Simulation summary

When the band of the O-H stretch of weakly hydrogen-bonded OH bonded to Si (one mode per cell) at the reacting site after the step O-H* + HfCp(NMe2)3 → O-Hf(C5H5)(NMe2)2* + HNMe2 on α-cristobalite SiO2(101) with 4.9 single silanols per nm² (1.6 nm² cell) is calculated with PBEsol (remark: the product may have lower forms), the mean bond distance of the stretching bonds is 0.980 Å.